Calculated properties

Formula  Space group  System  Functional  Computed band gap E_g [eV]  observed
WC-type NbN  P-6m2  P = 2.5 GPa  TM  0.00  NbN (phase not stated) at ambient pressure: band gap = 0 eV (a metal, no gap)